Simulation summary

Within DFT (r2SCAN), a near-interface V_Si at SiO2/4H-SiC(1-100) (3.7 Å into the 4H-SiC from interface 1, at a site bonded to 4 C) (remark: one site in one model; a metastable level in HSE06; the defect moves or rebonds away from this site; the same calculation in HSE06 missed its lab check) is found to have a transition level above valence band of 4H-SiC (+1/-1) of 1.37 eV.